First-principles data

Formula  Space group  Case  Theory  Result
Cu3Au-type Ni3Pt  -  element: Pt  r2SCAN meta-GGA  specific surface energy of the easiest face in its most favourable termination 1.78 J/m2; work function Φ for the most stable facet and termination 5.10 eV; Pt fraction of the lowest-energy surface in top view 51 %
NpNi4As2  P42/mnm  -  r2SCAN meta-GGA  largest local moment 3.49 μ_B; saturation magnetic polarisation Js 0.00 T; magnitude of the spin polarization at the Fermi level 0.00 %; magnetic energy difference ΔE = E_other − EFM (lowest-energy other order) -30 meV per magnetic atom